Simulation summary

* amorphous InGaZnO4 (cooled at 270 K/ps), O atom (of a hydroxyl; neighbours Zn at 2.08 Å (which has 5 O), Zn at 2.11 Å (4 O), In at 2.19 Å (5 O); H at 0.975 Å; 0.98 Å from the defect) at interstitial H (charge +1; as a hydroxyl; nearest metals Zn at 2.5 Å, Zn at 2.5 Å, In at 2.7 Å, Ga at 3.0 Å and Ga at 3.0 Å), 1 eV broadening, energy scale calibrated to ZnO's measured peak: LAK with a full core hole on r2SCAN geometries (remark: not checked against measurements; a learned potential made the glass) O K-edge XAS peak cross-section (1st of 3 peaks) 1.46 Mb, O K-edge XAS intensity at the top of peak 2 of 3 (as a cross section) 1.02 Mb, photoabsorption cross-section σ at the 3rd of 3 O K-edge peaks 0.65 Mb